DFT results

* PuCsH2Cl8 [No. 2]: HSE06 hybrid DFT computed least direct gap 2.35 eV
* BeHgS2 [No. 31]: HSE06 hybrid DFT computed least direct gap 2.05 eV, computed band gap with spin-orbit coupling 1.98 eV, computed least direct gap with spin-orbit coupling 2.05 eV